SnAl2MgP4 in I-4 by DFT (r2SCAN) => shear modulus 40 GPa, Young's modulus 101 GPa
Hf3C2N (131) surface in C2/m by DFT (r2SCAN) => work function 3.0 eV